DFT results

* C10H18Br2N4S2Sn in P-1: r2SCAN+D3(BJ) energy of formation -0.2 eV/atom
* Y2HfN2S2 in I4/mmm: GGA-PBEsol energy of formation -1.9 eV/atom
* Li4CdN2 in C2/m: LDA (remark: doubtful: it includes the strain energy of another functional's geometry) energy of formation -0.5 eV/atom
* CaY<sub>2</sub>Au<sub>2</sub>AgIn<sub>3</sub> in Ima2: GGA-PBEsol energy of formation -0.7 eV/atom
* ZrFeH in Pmma: SevenNet-l3i5 (machine-learned potential) energy of formation -0.3 eV/atom
* SnZrVS<sub>6</sub> in P3m1: GGA-PBEsol (remark: doubtful: it includes the strain energy of another functional's geometry) energy of formation -0.9 eV/atom
* MgZrIn in P4/nmm: HSE energy of formation -0.2 eV/atom
* Hf<sub>2</sub>SnV<sub>2</sub>S<sub>10</sub> in P-3m1: GGA-PBEsol (remark: doubtful: it includes the strain energy of another functional's geometry) energy of formation -1.1 eV/atom